We ran r2SCAN with HSE06 band edges on a Sc monovacancy (V_Sc) in Sc4C3 (I-43d, cubic) (under the most favorable growth conditions for the defect) and found that its E_form (EF at midgap) is 2.63 eV.
We ran r2SCAN with HSE06 band edges on Mg at the Cu position (Mg_Cu) in Y3Cu3Sb4 (I-43d, cubic) (under the most favorable growth conditions for the defect) and found that its E_form (EF at midgap) is 2.12 eV.
When F at the O position (F_O) in RbYO2 (R-3m, rhombohedral) (under the most favorable growth conditions for the defect) is calculated with r2SCAN with HSE06 band edges, the E_form (EF at midgap) is -0.03 eV.
We ran r2SCAN+rVV10 with HSE06 band edges on S on Cl's site in C13H11ClCuN3 (Cmc21) (in equilibrium with the phases into which the crystal would decompose) (remark: further charges may be stable) and found that its E_form (EF at midgap) is -0.02 eV.
We ran r2SCAN with HSE06 band edges on Ga on Si's site in Ba2AgSi3 (Fddd) (site 32h at 0.11 0.3 0.88, in the growth that favours it most) and found that its E_form (EF at midgap) is 0.38 eV.
When a Ca monovacancy (V_Ca) in Ca2Al2O5 (Fmmm, orthorhombic) (under the most favorable growth conditions for the defect) is calculated with r2SCAN with HSE06 band edges (remark: further charges may be stable), the E_form (EF at midgap) is 0.71 eV.
When a Se monovacancy (V_Se) in Cu2MoSe4 (P-42m, tetragonal) (under the most favorable growth conditions for the defect) is calculated with r2SCAN+rVV10 with HSE06 band edges, the E_form (EF at midgap) is 2.77 eV.
When O on S's site in CoSbS (Pbca) (in the growth that favours it most) is calculated with r2SCAN with HSE06 band edges, the E_form (EF at midgap) is 1.79 eV.